Calculated properties

[WC] Cd4SSe2Te in P-4m2, at 2 GPa: atomic volume = 28.1 Å3/atom
[PET-OMat-S (machine-learned potential)] HfZrSi2O8 in I-4, tetragonal, (001)-plane biaxial strain: +2.4%, cell clamped out of plane: strain-induced change in total energy = 20.72 meV per atom, ⟨σ∥⟩ (tension positive) = 13.12 GPa
[HSE06 hybrid DFT] K2Ga2GeO6 in C2/m, monoclinic, pressure: 9 GPa: calculated direct gap Eg,dir = 5.898 eV
[WC+SOC] YPtAu2 in P4/mmm, tetragonal: near-Fermi-level density of states (DOS, window half-width ≈ 0.2 eV) = 0.666 states/eV per atom, mean Fermi velocity ⟨vF⟩ = 4.424 10⁵ m/s